Calculated properties

Q: What does DFT-PBEsol give for Cl on P's site in zinc-blende InP (space group F-43m) (neutral, Cl relaxed off the site, like an interstitial beside a vacancy) (remark: rough, as an atom is too loosely held to be harmonic)?
A: The longitudinal force constant between Cl and each of the 2 nearest In atoms neighboring it or its starting site is 2.6 eV/Å² and the Cl–In bond-stretching force constant (3rd to 4th closest In atoms among the neighbours of Cl and of its original site) is 0.7 eV/Å².